At the GGA-PBE level, Si3GeO8 [P3] shows a computed band gap of 4.4 eV. According to GGA-PBEsol, the (0 1 0) facet of orthorhombic LiC [Immm] (16.9 Å film) has a surface energy of 0.9 J/m2.